formula; system; theory; remark; E_vac − E_CBM [eV]
Ga3TeS2; two-dimensional crystal, uniaxial strain of +0.75% in the sheet plane, transverse to the shortest primitive vector; HSE06@PBE; -; 3.74
Sn3GeSSe2Te; two-dimensional crystal, using the Pb3GeSSe2Te cell parameters; HSE06; doubtful; 3.48
Sn2HfS6; two-dimensional crystal; LDA; -; 5.93
PtS2; sheet, +2.4% biaxial strain in its plane; rSCAN; -; 4.84
Mg2Br3Cl; two-dimensional crystal; PBEsol; -; 3.19
Bi2SnSe4; two-dimensional crystal; PBEsol; doubtful; 5.16
BiSbSeTe2; two-dimensional crystal, uniaxial strain of +3% in the sheet plane, transverse to the shortest primitive vector; PBE0@PBE; -; 4.30
Ga2AlIn3Se6; two-dimensional crystal, in-plane ε_xx = ε_yy = +4.8%; HSE06@PBE; doubtful; 4.63